Zr₃NiPd₃As₄ (space group Pm) / r2SCAN / formation energy -0.90 eV/atom
LiPd₂Pb (space group Fm3̄m) / r2SCAN / formation energy -0.43 eV/atom
Cs₃TiF₇ (space group P4/mbm) / r2SCAN / formation energy -3.43 eV/atom
Ti₃N (space group R3̄c) / r2SCAN / formation energy -1.07 eV/atom
Mg4PdPt (space group C2/m) / r2SCAN / formation energy -0.59 eV/atom
K₃CdPu₂O₉ (space group P3̄m1) / r2SCAN / formation energy -2.26 eV/atom
La₇BiS₅ (space group Cmcm) / r2SCAN+rVV10 / formation energy -2.07 eV/atom
La₅Cu₄As₄O₄Cl₂ (space group I4/mmm) / r2SCAN / formation energy -2.14 eV/atom
Li5Mn3(PO4)4 (space group Pm) / r2SCAN+U / formation energy -2.51 eV/atom
CoCr(PO₄)₂ (space group P2₁/m) / r2SCAN+U / formation energy -2.18 eV/atom
Ti₃Fe₂₀B₆ (space group Fm3̄m) / r2SCAN / formation energy -0.23 eV/atom
Sc₃TiGa₁₂ (space group P4/mmm) / r2SCAN / formation energy -0.47 eV/atom